1. Zr$_{2}$BSe (R-3m, No. 166): DFT-r2SCAN average Bader volume of Zr 13.8 Å3, average Bader volume of B 17.8 Å3, average Bader volume of Se 25.1 Å3